Calculated properties

Formula	Symmetry	Case	Method	net magnetization [μB per atom]
TiVRuSn	No. 216	-	vdW-DF-cx	0.72
HoFe3C2	No. 191	-	mBEEF	0.96
ScFeC2(100)	No. 129	9.9 Å thick layer	GGA-PBEsol	0.24
Mn5Te6	No. 148	-	LDA	1.44